Simulation summary

Task: estimate the r2SCAN on r2SCAN+rVV10 geometries result for a surface O atom (bonded to Si, and to Hf of the adsorbate; 0.5 Å below the adsorbate-free surface's top heavy atom; one of 3 alike) beside the adsorbed product of the step O-H* + (O)2Hf(C5H5)(NMe2)* → (O)3Hf(C5H5)* + HNMe2 (earlier: HfCp(NMe2)3 binds at O-H and loses NMe2 as HNMe2, then the grafted group loses NMe2 as HNMe2 to another O-H) on am-SiO₂ with a surface OH concentration of 4.1 per nm² (adsorbed at a surface density of 0.69 × 10¹⁴ per cm²) (remark: one small patch, and a learned potential made the glass; the surface is metastable, as it has a lower form; the product may have lower forms).
Answer: Bader effective charge of oxygen in the ground state -1.45 e, final-state Bader charge of O, including the core-hole charge -0.83 e and difference between the highest and lowest initial-state O 1s shifts of like atoms 0.28 eV